Simulation summary

r2SCAN meta-GGA predicts that Cu4TeSe5 in Pmmn has a DOS within ~0.4 eV of E_F of 0.576 states/eV per atom.

r2SCAN+SOC gives Zr5Te6 in P-3m1 a DOS within ~0.4 eV of E_F of 0.560 states/eV per atom.

vdW-DF-cx gives a neutral W-site vacancy (V_W) (site 3 of 3) in TaW3S5Se3 in P3m1 (supercell size: 36 atoms) a DOS within ~0.4 eV of E_F of 0.357 states/eV per atom.

r2SCAN+rVV10 predicts that a neutral Ni-site vacancy (V_Ni) in hafnium titanium nickel silicide (Hf2TiNi4Si4) in Immm (supercell size: 33 atoms) has a DOS within ~0.4 eV of E_F of 0.395 states/eV per atom.